Simulation summary

Formula	Symmetry	Functional	Remark	Volume [A^3/atom]
Ni3CuAl6	P3m1	MACE-MPA-0 (machine-learned potential)	-	14.0
RhPt6Ag3	P3m1	HSE06 hybrid DFT	doubtful	15.7
Ge3S2Te4	P3m1	r²SCAN+D3(BJ)	-	25.2
SrGaAlS4	P4/nbm	HSE06 hybrid DFT	-	23.9